Calculated properties

## the product complex of the gas-phase silylation HfCl4 + SiHCl3 → Hf(SiCl3)Cl3 + HCl, singlet
ωB97M-V//ωB97X-D3(BJ) results
remark: not checked against measurements
enthalpy relative to the separated reactants at 298 K: 160.7 kJ mol⁻¹

## the reactant complex of the gas-phase oxidative addition Pt(CH3)2 + N2H4 → Pt(CH3)2(NH2)2, singlet
ωB97M-V//ωB97X-D3(BJ) results
remark: not checked against measurements
enthalpy relative to the separated reactants at 298 K: -102.0 kJ mol⁻¹

## reactant complex of the gas-phase reaction HfCpCl3 + SiH(NH2)3 → HfHCpCl2 + SiCl(NH2)3, singlet; second reactant: a molecular model of a hydride on nitride; surface modeled: silicon nitride
PW6B95-D3(BJ)//ωB97X-D3(BJ) results
remark: not checked against measurements
enthalpy relative to the separated reactants at 298 K: -76.0 kJ mol⁻¹

## Al(CH3)2Cl···Si(CH3)(OSiH3)3 product complex formed from Al(CH3)3 and SiCl(OSiH3)3 in the gas phase, singlet; second reactant: a molecular model of a chloride; surface modeled: silica
r2SCAN-D4//ωB97X-D3(BJ) results
remark: not checked against measurements
enthalpy relative to the separated reactants at 298 K: -159.5 kJ mol⁻¹

## reactant complex of the gas-phase reaction Al(CH3CH(CH3)O)(CH3)2 + Si(NH2)4 → Al(CH3CH(CH3)O)(CH3)(NH2) + Si(CH3)(NH2)3, singlet; second reactant: a molecular model of an amino group; surface modeled: silicon nitride
r2SCAN-D4//ωB97X-D3(BJ) results
remark: not checked against measurements
enthalpy relative to the separated reactants at 298 K: -119.8 kJ mol⁻¹

## an intermediate of the gas-phase ligand exchange WO2Cl2 + AlI3 → WO2ClI + AlClI2, singlet, with both the old and the new bonds
PW6B95-D3(BJ)//ωB97X-D3(BJ) results
remark: not checked against measurements
enthalpy relative to the separated reactants at 298 K: -51.6 kJ mol⁻¹

## reactant-side complex on the gas-phase abstraction pathway from ZnCl2 + H to ZnCl + HCl, doublet
r2SCAN-D4//ωB97X-D3(BJ) results
remark: not checked against measurements
enthalpy relative to the separated reactants at 298 K: -25.6 kJ mol⁻¹

## intermediate complex in the ligand exchange TiBr4 + Al(CH3)3 → Ti(CH3)Br3 + Al(CH3)2Br in the gas phase, singlet, with both the old and the new bonds
PW6B95-D3(BJ)//ωB97X-D3(BJ) results
remark: not checked against measurements
enthalpy relative to the separated reactants at 298 K: -42.8 kJ mol⁻¹

## reactant complex for gas-phase oxidative addition of CH3CH2I to RhCl(PF3) to give Rh(C2H5)ClI(PF3), triplet
r2SCAN-D4//ωB97X-D3(BJ) results
remark: not checked against measurements
enthalpy relative to the separated reactants at 298 K: -84.4 kJ mol⁻¹

## reactant-side complex on the gas-phase potential energy surface for MoOF4 + SiH3OSiOSiH3 → MoO(SiF(OSiH3)2)F3, singlet; second reactant: a molecular model of a twofold Si, which is a silylene; surface modeled: silica
r2SCAN-D4//ωB97X-D3(BJ) results
remark: not checked against measurements
enthalpy relative to the separated reactants at 298 K: -47.0 kJ mol⁻¹

## intermediate complex in the ligand exchange NbI5 + BH3 → NbHI4 + BH2I in the gas phase, singlet, with both the old and the new bonds
r2SCAN-D4//ωB97X-D3(BJ) results
remark: not checked against measurements
enthalpy relative to the separated reactants at 298 K: -81.4 kJ mol⁻¹

## entrance-channel complex of the protolysis TiCl4(g) + (CH3)3CNH2(g) → Ti((CH3)3CNH)Cl3(g) + HCl(g), singlet
ωB97M-V//ωB97X-D3(BJ) results
remark: not checked against measurements
enthalpy relative to the separated reactants at 298 K: -66.5 kJ mol⁻¹